Q: What does r2SCAN give for La3B2 (P-31m)?
A: The V/N is 26.1 Å³ per atom.

Task: estimate the r²SCAN+rVV10 result for B2PS (P-3m1).
Answer: V/N 12.8 Å³ per atom

Q: What does r²SCAN+U give for InMoO3 (R32)?
A: The V/N is 12.4 Å³ per atom.

Task: estimate the r²SCAN+U result for Co2Fe2VO6(PO4) (C2).
Answer: V/N 11.5 Å³ per atom